First-principles data

Formula & Symmetry & Case & observed & Functional & Remark & Surface energy γ [J/m^2] \\
\hline
Mg2GeO4 & Fd-3m & (310) surface & - & r2SCAN+rVV10 & - & 2.1 \\
SrLaNi8B2 & P6/mmm & (10-10) surface, no spin & - & DFT-PBEsol & - & 1.9 \\
C3H3O3N7 & P-1 & (01-1) surface & - & r2SCAN+rVV10 & - & 0.2 \\
Ba$_{5}$In$_{4}$Bi$_{5}$(111) surface & P4nc & - & - & r2SCAN+rVV10 & - & 0.6 \\
scandium dioxide(001) surface & C2/m & - & - & DFT-r2SCAN & - & 1.2 \\
Ca2Rh3Al5 & Ibam & (011) surface & - & DFT-r2SCAN & - & 1.2 \\
ordered Hf$_{0.75}$Ti$_{0.25}$V$_{2}$(11$\bar{2}$) surface & Cm & - & - & DFT-r2SCAN & - & 2.2 \\
Ag2In2GeSe6 & Cc & (11-1) surface & - & DFT-r2SCAN & - & 0.3 \\
GdPdIn(20$\bar{2}$1) surface & P$\bar{6}$2m & - & - & DFT-r2SCAN & - & 1.2 \\
PbMg$_{8}$Hg$_{7}$Zn$_{16}$S$_{32}$(110) surface & P$\bar{4}$2m & - & - & DFT-r2SCAN & - & 0.4 \\
Th$_{2}$Ag(312) surface & I4/mcm & - & - & r2SCAN+rVV10 & - & 1.4 \\
ramsdellite TiO2 & Pnma & (101) surface & TiO2 (rutile, P42/mnm): mean surface energy 2.2 J/m² (surface enthalpy) & r2SCAN+U & - & 0.7 \\
AgAuSe$_{4}$(10$\bar{1}$) surface & P2$_{1}$/m & - & - & DFT-r2SCAN & - & 0.2 \\
LiPb$_{3}$(112) surface & I4/mmm & - & - & DFT-r2SCAN & - & 0.3 \\
HfZr$_{4}$TiSi$_{4}$(210) surface & P4/m & - & - & DFT-r2SCAN & - & 2.2 \\
TiNi$_{2}$Cu(100) surface & Pmmn & spin polarization neglected & - & DFT-r2SCAN & - & 2.1 \\
Al$_{2}$GeSe(101) surface & I$\bar{4}$2d & - & - & r2SCAN+rVV10 & may be polar & 1.0 \\
Hf$_{5}$Hg$_{3}$(411) surface & I4/mcm & - & - & DFT-r2SCAN & - & 1.6 \\
Pd2Cu5 & C2/c & (31-2) surface & - & DFT-r2SCAN & - & 1.6 \\
La$_{2}$SbN(001) surface & P4/nmm & - & - & DFT-r2SCAN & - & 0.3 \\
Sc5Pd2Ga5 & Immm & (114) surface & - & DFT-PBEsol & - & 1.4 \\
Sc$_{3}$GaC(310) surface & Pm$\bar{3}$m & - & - & DFT-r2SCAN & - & 1.9 \\
Mn$_{5}$Al(100) surface & P2/m & - & - & DFT-r2SCAN & perhaps lowered by a distortion & 1.9 \\
Ta$_{5}$Si$_{3}$N(21$\bar{3}$1) surface & P6$_{3}$/mcm & - & - & DFT-PBEsol & - & 2.5 \\
SmGeO(10$\bar{1}$7) surface & R$\bar{3}$m & - & - & DFT-r2SCAN & may be polar & 1.0 \\
V$_{6}$PdGa(201) surface & Pm$\bar{3}$ & - & - & DFT-r2SCAN & - & 2.5 \\
Fe$_{4}$Ti$_{2}$O$_{9}$(10$\bar{1}$) surface & Cc & - & - & DFT-r2SCAN & - & 1.1 \\
Ti2NiSi2 & C2/m & (20-1) surface, no spin & - & DFT-r2SCAN & - & 2.0 \\
Rb2Se2S & Cmc21 & (110) surface & - & r2SCAN+rVV10 & - & 0.2 \\
Pr2Rh3Ge & R-3m & (01-15) surface & - & DFT-r2SCAN & - & 1.4 \\
Ni$_{9}$O$_{10}$(2$\bar{2}$1) surface & P$\bar{1}$ & - & - & DFT-r2SCAN & - & 1.1 \\
CaLa$_{2}$SnO$_{6}$(11$\bar{2}$0) surface & R3 & - & - & DFT-r2SCAN & - & 1.1 \\